Computed values

Compound  Case  Method  Remark  Result
amorphous mixed oxide of indium, gallium and zinc in the atomic proportions 4:1:1  In atom (neighbours O at 2.14, 2.21, 2.21, 2.21, 2.28 and 2.29 Å; nearest metal Ga at 3.05 Å; 3.4 Å from the defect) at interstitial H (charge +1; as a hydroxyl; nearest metals Zn at 2.3 Å, Ga at 2.5 Å, In at 2.6 Å, In at 3.4 Å and In at 3.4 Å)  r²SCAN  such values missed their lab check, which had only other elements; a learned potential made the glass; includes a lasting rearrangement of the glass  ¹¹⁵In quadrupole coupling C_Q (eQV_zz/h) 204 MHz; quadrupolar asymmetry 0.81
H-terminated Si(110) (one H per surface Si atom)  etch step Cl2(g) → Cl (held as an anion, near the surface but with no covalent bond to it) + Cl (on the site's neighbour Si), with the surface's Si-Si parted, and Si-H formed (the first reaction of Cl2 near the Si-Si chain bond of (*Si)(*SiH)2SiH), 1.25 nm² cell  rev-vdW-DF2//r²SCAN+rVV10  not checked against measurements; the path was followed in a higher electronic state  energy change on forming the product from the separated reactants 0.10 eV
W(110)-(2×1)-O (θ = 1/2, 3-fold hollow sites)  surface W atom (bonded to O and 10 W, and to N of the adsorbate; 1.1 Å below the adsorbate-free surface's top heavy atom; one of 2 alike) beside the adsorbed product of the step N2H4 → NHNH2* + H* (N2H4 dissociates at a bond to H), coverage 0.88 per nm²  PBEsol ΔSCF on r²SCAN+rVV10 geometries  its lab check passed, but had no case like this; the product may have lower forms  BE(W 4f7/2) relative to the Fermi edge with single-line experimental calibration 31.52 eV; ΔBE(W 4f7/2) vs. the substrate peak 0.13 eV
α-cristobalite SiO2(101) with 4.9 single silanols per nm²  loss peak (mostly the O-H stretch of weakly hydrogen-bonded OH bonded to Si; the higher in wavenumber of 2 such) in the infrared difference spectrum (after less before, reacting groups only, field normal to the surface, 20 cm-1 line width) of the step O-H* + RuCp2 → O-Ru(C5H5)* + CpH, 1.6 nm² cell  r²SCAN+rVV10  not checked against measurements; the product may have lower forms  IR band strength lost per cell, taken as that of one line with the same peak amplitude 7.6 km/mol
Si0.5Ge0.5(100)-(2×1), with one H on each dimer atom  C atom (in C6H18N3Ti; bonded to 3 H and N; one of 6 alike) of the adsorbed product of the step Si-H* + Ti(NMe2)4 → Si-Ti(NMe2)3* + HNMe2, coverage 0.82 per nm²  PBEsol ΔSCF on r²SCAN+rVV10 geometries  its lab check passed, but had no case like this; one random arrangement of the alloy; the product may have lower forms  C 1s binding energy (referenced to the vacuum level of the adsorbate-free surface, calibrated to one measured line) 290.21 eV
amorphous InGaO_x (In/Ga = 1/2)  O atom (neighbours Ga at 1.85 Å (which has 4 O), In at 2.08 Å (5 O), In at 2.19 Å (6 O); 2.56 Å from the defect) at interstitial H (charge -1; as H on metal; nearest metals Ga at 1.5 Å, Ga at 2.8 Å, Ga at 3.0 Å, Ga at 3.3 Å and In at 3.4 Å)  HSE06 on r²SCAN geometries  such values missed their lab check; a learned potential made the glass; usually not the lowest form at this charge  ¹⁷O quadrupole coupling constant (C_Q) 5.63 MHz; quadrupolar asymmetry 0.62
amorphous mixed oxide of indium, gallium and zinc in the atomic proportions 2:1:1  O atom (bonded to 1 Ga and 2 Zn; 3.41 Å from the defect) at interstitial H (charge +1; as a hydroxyl; nearest metals Zn at 2.6 Å, In at 2.7 Å, In at 3.0 Å, In at 3.0 Å and In at 3.0 Å)  r²SCAN  such values missed their lab check; a learned potential made the glass; includes a lasting rearrangement of the glass  ¹⁷O quadrupole coupling constant (C_Q) 5.24 MHz; quadrupolar asymmetry 0.39
AlN(10-10), with one F on each top Al and one H on each top N  Cl atom (bonded to Mo; accepting 2 H bonds from N; one of 2 alike) of intact adsorbed MoO2Cl2, coverage 1.08 per nm²  HSE06 ΔSCF on r²SCAN+rVV10 geometries  its lab check passed, but had no case like this  Cl 2p3/2 binding energy (referenced to the vacuum level of the adsorbate-free surface, calibrated to one measured line) 204.78 eV